| Crystal | Case | Theory | Remark | Result |
|---|---|---|---|---|
| a free-standing (101) film of 8 cation layers cut from polar orthorhombic (Pca21) Hf0.5Zr0.5O2 | polar axis c, Hf and Zr in alternate planes, with 1 × (O replaced by NH) on each face per 37 Å² cell | HSE06 on r2SCAN+rVV10 geometries | not checked against measurements; includes the effect of the field from its faces' net charge; the bare film is only metastable; it may have no barrier to the lower form; only metastable | reaction energy relative to the bare film per O replaced by NH, with NH3 consumed and H2O released (negative if favorable) 0.915 eV |
| freestanding (101)-oriented ZrO2 thin film 8 cation layers thick, cut from the ferroelectric orthorhombic Pca2_1 phase | biaxially strained by +3%, positive and negative faces capped with OH⁻ and H⁺ respectively, 1 of each per 39 Å² cell, polar axis [001] | LDA on r2SCAN+rVV10 geometries | not checked against measurements; the bare film is only metastable | total-energy change per pair of compensating surface charges, relative to the bare film, with H2O consumed (negative if favored) -2.189 eV |
| a free-standing (111) film of 5 cation layers cut from polar orthorhombic (Pca21) HfO2 | polar axis c, with 1 × (O replaced by N on the positive face and H⁺ added on the negative face) per 45 Å² cell | one-shot HSE06 on r2SCAN+rVV10 orbitals and geometries | not checked against measurements | ΔE per added surface charge pair vs. the bare slab (NH3 consumed, H2O released, ΔE < 0 is favorable) 0.374 eV |